Simulation summary

HSE06 on r2SCAN geometries predicts that O on As's site at the Ga core of the Frank partial of vacancy type in GaAs [F-43m] (Burgers vector 1/3⟨111⟩, line along ⟨110⟩, fault plane (111), lowest core structure found, one defect per 16.0 Å of line) (remark: the same calculation in r2SCAN missed its lab check in Si; includes the potential of a charged line, which depends on the cell) has a dislocation binding energy of the defect with charge +1, positive if attractive of 0.95 eV and a dislocation binding energy of the defect with charge -1, positive if attractive of 1.50 eV.
r2SCAN-D4//ωB97X-D3(BJ) gives the gas-phase reaction MoH2Cp2 + Si(OCH3)(OSiH3)3 → MoH2(CH3O)Cp + Si(OSiH3)3(cyclo[CHCHCHCHCH]) (second reactant: a molecular model of a methoxy group; surface modeled: silica) (remark: not checked against measurements) a ΔH_r(T = 298 K) of 216.2 kJ/mol.
r2SCAN+rVV10 gives cation-codoped polar orthorhombic Hf₀.₅Zr₀.₅O₂ containing Ge (6.25% of cation sites) and Ce (6.25% of cation sites) (stress-free, one quasi-random Hf14Zr14Ge2Ce2O64 cell, uniform polarization reversal through the tetragonal structure) (remark: this method missed its lab check; the path passes a structure below both polar states; probably an upper bound; real films switch at far lower fields) an intrinsic coercive field from the maximum slope of the switching path, forward of 7.1 MV/cm and an ideal coercive field from the steepest point of the switching energy profile, backward of 10.8 MV/cm.
DFT (r2SCAN) gives a Ga atom (bonded to 5 O; 3.60 Å from the defect) at an O vacancy holding one H (charge +1; as H on metal; the missing O was bonded to 3 Ga; nearest metals Ga at 1.9 Å, Ga at 2.0 Å, Ga at 2.1 Å, Ga at 3.0 Å and Ga at 3.5 Å) in amorphous GaZnO_x (Ga/Zn = 5/1) (remark: such values missed their lab check; a learned potential made the glass) a ⁷¹Ga C_Q of 10.6 MHz and an asymmetry parameter η of the electric field gradient tensor of 0.61.
HSE06 ΔSCF on r2SCAN+rVV10 geometries predicts that a Si atom (bonded to 2 H and 2 N, and to O of the surface) of intact adsorbed SiH2(NMe2)2 on surface-hydroxylated m-HfO₂(1̄11) (2.3 OH_t and 2.3 OH_br per nm²) (coverage 0.76 per nm²) (remark: its lab check passed, but had no case like this; a bond of the surface opens) has a Si 2p3/2 binding energy (referenced to the vacuum level of the adsorbate-free surface, calibrated to one measured line) of 106.27 eV.
HSE06 on r2SCAN geometries predicts that an O atom (bonded to 3 In; 3.10 Å from the defect) at an O vacancy holding one H (charge -1; as H on metal; the missing O was bonded to 2 In and 2 Ga; nearest metals Ga at 1.7 Å, Ga at 1.9 Å, In at 2.9 Å, In at 3.4 Å and In at 3.4 Å) in amorphous oxide with a metal composition of In:Ga:Zn = 3:2:1 (remark: such values missed their lab check; a learned potential made the glass; it may ionize in a larger cell; metals trap two of the electrons, and in HSE06 such forms are almost never as stable as charge +1; includes a lasting rearrangement of the glass) has a ¹⁷O quadrupole coupling constant (C_Q) of 4.91 MHz.
PBEsol ΔSCF on r2SCAN+rVV10 geometries predicts that a Ge atom (bonded to 4 H) of intact adsorbed GeH4 on bare β-Si3N4(0001) (coverage 0.67 per nm²) (remark: its lab check passed, but had no case like this; the surface is metastable, as it has a lower form; a 3p hole stands in for the 3d one; at best metastable, as a reacted form is lower) has a Ge 3d5/2 binding energy (referenced to the vacuum level of the adsorbate-free surface, calibrated to one measured line) of 36.45 eV.
DFT (r2SCAN) gives an O atom (bonded to 2 Ga and 1 Zn; 1.65 Å from the defect) at interstitial H (charge -1; as a hydroxyl; nearest metals Ga at 2.3 Å, Zn at 2.5 Å, Ga at 2.5 Å, Ga at 2.8 Å and Zn at 3.0 Å) in amorphous oxide with a metal composition of In:Ga:Zn = 1:1:2 (remark: not checked against measurements; a learned potential made the glass; metals trap two of the electrons, and in HSE06 such forms are almost never as stable as charge +1; includes a lasting rearrangement of the glass; without the cell's charged background, about 0.2 eV higher per unit of positive charge; with the core hole its sign may differ) an initial-state O 1s binding energy relative to the average for oxygen in the defect-free film of -0.03 eV and an initial-state O 1s core-level shift (CLS) from the same atom's binding energy in the pristine structure of 0.08 eV.
RPBE on r2SCAN geometries gives a Feᵢ center in Ta₂C [P3̄m1, #164] a local magnetic moment on Fe of 1.30 μB.
RPBE//rev-vdW-DF2 predicts that SiF₄(ads) → SiF₃(ads) + F(ads) on NbSi₂(101̄2) (Si termination, Cl precoverage 5.2 nm⁻²) (1.53 nm² cell) (remark: the reactant is unbound in this method, so this means little) has an activation energy from the adsorbed reactant of 1.47 eV.
LAK on r2SCAN geometries gives a Zn atom (neighbours O at 1.87, 1.92 and 1.98 Å; nearest metal In at 2.68 Å; 2.61 Å from the defect) at an O vacancy holding one H (charge 0; as H on metal; the missing O was bonded to 2 In, 1 Ga and 1 Zn; nearest metals Ga at 1.8 Å, In at 2.0 Å, In at 2.5 Å, Zn at 2.6 Å and In at 3.2 Å) in low-density amorphous structure of InGaZnO₄ at 5.53 grams per cubic centimetre (remark: a learned potential made the glass; this form is never the stable one in HSE06) a N_s↑ − N_s↓ in the atom's PAW sphere of 0.019 electrons, a p-orbital spin population in the atom's PAW sphere of 0.044 electrons and a d-orbital spin population in the atom's PAW sphere of 0.022 electrons.
r2SCAN+rVV10 predicts that the band of the O-H stretch of weakly hydrogen-bonded OH bonded to three Zn (one mode per cell) at the reacting site after the step O-H* + MoO2Cl2 → O-MoO2Cl* + HCl on hydroxylated wurtzite ZnO(0001) surface at a bridging OH coverage of 5.6 nm⁻² (1.1 nm² cell) (remark: such values missed their lab check in r2SCAN+rVV10; the slab has an unscreened polarization field; the product may have lower forms) has a harmonic frequency ω of 3787 cm⁻¹ and a vibrational wavenumber in the harmonic approximation with hydrogen exchanged for deuterium of 2758 cm⁻¹.
PBE0-D3(BJ)//ωB97X-D3(BJ) gives the bimolecular gas-phase exchange HfF₄ + SnCl₄ → HfClF₃ + SnCl₃F (remark: not checked against measurements) a ΔH_r(T = 298 K) of 53.8 kJ/mol.
harmonic transition-state theory on rev-vdW-DF2 predicts that RuH(PF₃)₃* → Ru(PF₃)₃* + H* on Al/Ru-terminated RuAl(110) (remark: this method missed its lab check on barriers; the saddle has no imaginary mode on a rigid slab) has a log10 k_fwd (s⁻¹) at 200 °C of 12.8, a log10 k_fwd (s⁻¹) at 300 °C of 12.8, a log10 k_fwd (s⁻¹) at 400 °C of 12.8 and a common logarithm of the rate constant of the back reaction in s⁻¹ per site, at 300 °C and unit coverages of 11.1.
r2SCAN+rVV10 gives sphalerite-structure ZnO:(Li,Sc) with 16.7 at.% Li and 16.7 at.% Sc relative to all cations (stress-free, one quasi-random Zn32Li8Sc8O48 cell) (remark: not checked against measurements) an energy relative to the wurtzite phase of 24.2 meV per formula unit.
r2SCAN+rVV10 predicts that diamond(111), with one H on each top C atom, after adsorbing 1.1 O per nm² (0.88 nm² cell) has a n_bb,broken per simulation cell of 0.
HSE06 on r2SCAN geometries gives an O atom (bonded to 3 Ga and 1 Zn; to 2 Ga and 1 Zn without the defect; 3.48 Å from the defect) at an O vacancy holding one H (charge -1; as H on metal; the missing O was bonded to 3 Ga; nearest metals Ga at 1.7 Å, Ga at 1.8 Å, Ga at 2.2 Å, Zn at 2.9 Å and Ga at 3.1 Å) in amorphous GaZnO_x (Ga/Zn = 2/1) (remark: such values missed their lab check; a learned potential made the glass; metals trap two of the electrons) a ¹⁷O quadrupole coupling constant (C_Q) of 2.90 MHz.
r2SCAN+rVV10 predicts that the reaction Ga* + F* + CH3SH(g) → Ga(SCH3)* + HF(g) at a top Ga atom (originally bonded to 5 F) on fivefold site of GaF₃(011̄2) (2.01 nm² cell) (remark: not checked against measurements) has a reaction energy ΔE for taking up the ligand of -0.27 eV.
hybrid DFT (HSE06) gives the N_O-Hᵢ associate in rhombohedral perovskite LaAlO₃ (in its lowest form at each charge) (remark: rough, as the host's stress is far from linear; not checked against measurements) a lowest eigenvalue of the elastic dipole tensor in charge state 0 (positive for lattice expansion) of 2.6 eV, a middle principal value of the elastic dipole tensor P_ij at q = 0 (positive = expands the crystal) of 6.0 eV and a largest eigenvalue of the defect force-dipole tensor at charge 0 (positive when the defect expands the lattice) of 10.8 eV.
PBEsol on HSE06 geometries gives a Ge dangling bond (backed by three Ge) (charge -1; 0.2 Å into the Ge from the interface; nearest its centre are Ge at 0.0 Å, Ge at 2.5 Å and Ge at 2.5 Å) in a stack of HfO₂ film on the Ge(001) substrate (remark: atoms' shifts narrowly missed their lab check; one small model of the interface) a defect-induced Ge 2p core-level binding-energy shift without final-state effects, for an individual atom 0.0 Å from the defect centre of -0.72 eV, a mean defect-induced chemical shift of the germanium 2p binding energy (initial state, 2 atoms at 2.5 Å from the defect centre) of -0.35 eV, a defect-induced Ge 2p core-level binding-energy shift without final-state effects, for an individual atom 2.6 Å from the defect centre of -0.40 eV, a defect-induced O 1s BE shift without final-state effects (one atom 3.7 Å from the defect center, lower signed value of the 2 site types there) of -0.26 eV, a defect-induced ΔE_B(O 1s) (initial state, one atom 3.7 Å from the defect center, higher of 2 distinct values there) of -0.19 eV and a defect-induced Ge 2p core-level binding-energy shift without final-state effects, for an individual atom 3.7 Å from the defect centre of -0.24 eV.
DFT (r2SCAN) gives an O atom (bonded to 1 In and 2 Ga; 3.90 Å from the defect) at interstitial H (charge +1; as a hydroxyl; nearest metals In at 2.6 Å, In at 2.8 Å, In at 2.8 Å, Ga at 3.3 Å and In at 3.6 Å) in amorphous InGaO_x (In/Ga = 2/1) (remark: such values missed their lab check; a learned potential made the glass) a ¹⁷O quadrupole coupling constant (C_Q) of 2.38 MHz and an asymmetry parameter η of the electric field gradient tensor of 0.25.
HISS predicts that Ti on Si's site next to interstitial H in 4H-SiC [P63mc] (on the quasi-cubic site of Si, net spin 1 μB at charge 0 and 0 μB at charge -1, in a metastable form at charge 0) (remark: one charge is never the lowest (negative U); a lower electronic state was found; one vibration describes it poorly; such barriers missed their lab check, and real ones can be far lower) has an electron capture barrier E_b (classical, CCD, initial charge state q = 0) of 0.44 eV and a non-radiative electron-capture barrier by Marcus theory, starting from charge state 0 of 0.01 eV.
HISS gives the Mo_In-Hᵢ associate in c-In₂O₃ (on the In site with 6 O neighbours at a mean 2.19 Å, net spin 1 μB at charge +3 and 2 μB at charge +2) (remark: the pair isn't bound at some charges; the host also self-traps holes; from an extrapolated curve; such barriers missed their lab check, and real ones can be far lower) a classical hole trapping barrier from configuration-coordinate potential energy curves, defect charge +2 before capture of 0.30 eV.
DFT-PBEsol gives the band of the antisymmetric B-Cl stretch of Cl bonded to B (mixed with the skeletal bend at B bonded to two Cl and O; one mode per cell) at the reacting site after the step O-H* + BCl3 → O-BCl2* + HCl on α-cristobalite SiO2(101) with 4.9 single silanols per nm² (1.6 nm² cell) (remark: the product may have lower forms) an average interatomic distance in the bonds that stretch of 1.757 Å.
optB88-vdW//rev-vdW-DF2 predicts that cyclo[C(CCH2)CHCHCHCH] adsorbed on Ru/Si-terminated CsCl-type RuSi(110) precovered with 14.4 Si per nm² (0.97 nm² cell) (remark: the same calculation in rev-vdW-DF2 missed its lab check on clean surfaces) has an energy of adsorption (negative = exothermic) of -2.51 eV and a ΔE_ads relative to the clean surface (positive = weaker adsorption) of -0.16 eV.
LAK on r2SCAN geometries gives an H atom (of a hydroxyl; nearest O at 0.972 and 2.21 Å; its O has In at 2.15 Å (which has 6 O), In at 2.36 Å (6 O), In at 2.47 Å (6 O)) at interstitial H (charge -1; as a hydroxyl; nearest metals In at 2.7 Å, In at 2.9 Å, Ga at 3.1 Å, Ga at 3.2 Å and In at 3.2 Å) in amorphous oxide with a metal composition of In:Ga:Zn = 1:2:1 (remark: such values missed their lab check, which had only other elements; a learned potential made the glass; metals trap two of the electrons, and in HSE06 such forms are almost never as stable as charge +1; includes a lasting rearrangement of the glass) a NQCC C_Q for ²H of 0.279 MHz and an asymmetry parameter η of the electric field gradient tensor of 0.00.
G0W0@ωB97X-D3(BJ)//ωB97X-D3(BJ) predicts that gaseous Bi(OtBu) (name: (tert-butoxo)bismuth) (remark: not checked against measurements) has a negative of the energy of occupied level 13 relative to vacuum, counted from the highest, degenerate levels grouped of 17.5 eV, a negative of the energy of occupied level 14 relative to vacuum, counted from the highest, degenerate levels grouped of 18.5 eV, a negative of the energy of occupied level 15 relative to vacuum, counted from the highest, degenerate levels grouped of 19.2 eV, a negative of the energy of occupied level 16 relative to vacuum, counted from the highest, degenerate levels grouped of 22.3 eV, a negative of the energy of occupied level 17 relative to vacuum, counted from the highest, degenerate levels grouped of 24.6 eV and a negative of the energy of occupied level 18 relative to vacuum, counted from the highest, degenerate levels grouped of 29.6 eV.
DFT (r2SCAN) gives Re on Zr's site in monoclinic ZrO2 [P21/c] (charge +3) (remark: such values missed their lab check) an initial-state ΔE_B(O 1s) w.r.t. perfect crystal (one atom at r = 2.2 Å from defect center, higher-valued of 2 site types at this r) of 1.09 eV and an initial-state O 1s core-level binding energy shift relative to the pristine crystal for an atom 3.7 Å from the defect center of 0.47 eV.
rev-vdW-DF2//r2SCAN+rVV10 predicts that the reaction 1/2 N2(g) → N(surface) on rearranged form of bare C54-TiSi2(001), after adsorbing 11.5 N per nm² (1.57 nm² cell) (remark: not checked against measurements; a rebuilt layer, which a real surface needn't reach) has an integral reaction energy at this coverage, averaged from zero coverage of -1.52 eV and an interval-averaged reaction energy (coverage from 7.7/nm² to the current coverage) of -1.64 eV.
DFT (r2SCAN) gives an O atom (bonded to 4 Zn; 3.49 Å from the defect) at two interstitial H from a split H2 (charge 0; as one H on metal and a hydroxyl; the metals nearest to either H are Zn at 1.6 Å, Zn at 2.4 Å, Zn at 2.5 Å, In at 2.6 Å and In at 2.7 Å) in amorphous InZnO_x (In/Zn = 1/5) (remark: not checked against measurements; a learned potential made the glass; includes a lasting rearrangement of the glass; with the core hole its sign may differ) an initial-state O 1s binding energy relative to the average for oxygen in the defect-free film of 0.17 eV and an initial-state O 1s core-level shift (CLS) from the same atom's binding energy in the pristine structure of 0.36 eV.
r2SCAN+rVV10 gives perovskite BaTiO3 with 1 La for Ba and 1 Al for Ti in 8 formula units (one quasi-random cell, stress-free, space group R3m, pseudocubic axes a ≤ b ≤ c) (remark: not checked against measurements) a unit-cell edge length a of 3.970 Å, a length of lattice vector b of 3.970 Å, a length of lattice vector c of 3.970 Å, a unit-cell volume per formula unit (V/Z) of 62.58 Å^3 and an average cation–anion–cation bond angle between linked octahedra of 174.6 °.
r2SCAN+rVV10 gives the reaction CH2* → CH* + H* (decomposition of an adsorbed fragment; the group's H moves to a surface Ge atom that is bonded to its site) bridging neighbouring atoms of two dimers in one row (Ge and Ge) on otherwise bare Ge(001)-(2×1) (2.56 nm² cell) (remark: this method missed its lab check on barriers; the surface rearranged as it relaxed) an activation energy of 2.76 eV.